Simulation summary

formula  symmetry  system  functional  remark  energy relative to the R3 ordering with 71% unlike pairs [meV atom⁻¹]
SrLa<sub>2</sub>SnO<sub>6</sub>  No. 146  R3 order with 40% unlike pairs  SevenNet-l3i5 (machine-learned potential)  doubtful: a label or description may not fit the structure that was computed  13.57